With r²SCAN, we obtain for a Zn atom (bonded to 4 O; 2.89 Å from the defect) at interstitial H (charge -1; as a hydroxyl; nearest metals Ga at 2.5 Å, Zn at 2.5 Å, Ga at 2.9 Å, Zn at 2.9 Å and Zn at 3.2 Å) in a-InGaZnO4 at a low density of 4.75 g/cm³ (remark: not checked against measurements; a learned potential made the glass; metals trap two of the electrons, and in HSE06 such forms are almost never as stable as charge +1; includes a lasting rearrangement of the glass; without the cell's charged background, about 0.2 eV higher per unit of positive charge; with the core hole its sign may differ) an initial-state Zn 1s binding-energy shift (relative to its element's mean in the defect-free film) of -0.58 eV and an initial-state Zn 1s binding-energy shift (relative to the same atom without the defect) of -0.08 eV.
Calculations on the reaction O-H* + Hf(NMe2)4 → O-Hf(NMe2)3* + HNMe2 (Hf(NMe2)4 = tetrakis(dimethylamido)hafnium) at a full inhibitor layer of trimethoxy(phenyl)silane (bound by SiPh(OMe)3 + H* → SiC8H11O2* + CH4O; 2.1 per nm²) on amorphous SiO2 with 4.1×10¹⁴ OH/cm² (1.45 nm² cell) with r2SCAN+rVV10 (remark: not checked against measurements; one patch of a glass that a learned potential made; the slab has a lower form) yield a reaction energy (from the separated reactants to the adsorbed products) of -1.44 eV and a reaction energy (from the separated reactants to the separated products) of -1.29 eV.